Computed values

| Compound | Space group | System | Method | Remark | Mean electron effective mass [m_e] |
|---|---|---|---|---|---|
| GaBN2 | Aem2 | in the unit cell of AlBN2 | rev-vdW-DF2 | - | 0.71 |
| Fe4Sb4Se3S | P1 | at p = 10 GPa | r2SCAN meta-GGA | doubtful | 1.75 |